Compound, Space group, Case, Functional, Remark, Result
HfPtSi, #62, "Nb_Hf, 1 in every 8 substituted", r²SCAN+D3(BJ)+SOC, doubtful: it includes the strain energy of another functional's geometry, ΔE_sub 0.9 eV
Sr₆NbO₈, #139, "N_O (6-fold site), 1 in every 16 substituted", SevenNet-l3i5 (machine-learned potential), -, ΔE_sub 3.3 eV
YSI, Pmmn, "sheet, 2 layers", HSE06+D3, -, mean nearest-neighbour distance 2.814 Å; out-of-plane distance between the outermost atoms 16.04 Å; average spacing between neighboring layers 9.368 Å
BaAl₂Ti₂O₈, #147, "Zn_Al, 1 in every 4 substituted", GGA-PBEsol, -, total magnetic moment per cell 1 Bohr magnetons; largest single-site spin moment (m_max) 0.163 Bohr magnetons
InGa₃Se₄, #10, "atomically thin sheet, number of layers: 1", r²SCAN+D3(BJ), -, heat of formation -0.6 eV/atom
Rb2SiS3, C2/m, "B substituting for Si, 1 in 6", DFT-LDA, -, total magnetic moment per cell 1 Bohr magnetons; largest single-site spin moment (m_max) 0.496 Bohr magnetons
Cd₂MnNbO₆, #5, -, r²SCANh, not the ground state, volume 12 Å3/atom
Ba₂Pt₆GaAs, #166, -, HSE, -, average DOS within approximately ±0.4 eV of the Fermi level 0.304 states/eV per atom
TiNbCAs, #164, "(11-20)-oriented surface, thickness t = 6.5 Å", r²SCAN+D3(BJ)-ATM, -, specific surface energy 2.6 J m-2
molybdenum dinitride (MoN₂), #187, "(11-20)-oriented surface, thickness t = 5.8 Å", vdW-DF3-opt1, -, electron work function 3.9 eV
magnesium germanium nitride (MgGeN₂), #14, "(010)-oriented surface, thickness t = 9.8 Å", DFT-LDA, doubtful: it includes the strain energy of another functional's geometry, specific surface energy 1.6 J m-2
Mg₂La₈In, #12, "(001)-oriented surface, thickness t = 15.2 Å", DFT-LDA, -, electron work function 3.2 eV
ZrGeO4, P4/nbm, -, HSE, -, heat of formation -2.6 eV/atom
Ca₂RhGeSn, #12, "(010)-oriented surface, thickness t = 8.8 Å", HSEsol, -, electron work function 3.4 eV
CaZr₄Zn₅, #123, -, PET-OMAD-S (machine-learned potential), without LO-TO splitting, highest-frequency Γ mode without LO–TO splitting 201 1/cm
MgSc3Au2, P4/mmm, "(101) surface, 13.0 Å film", HISS, -, calculated bandgap energy 0.0 eV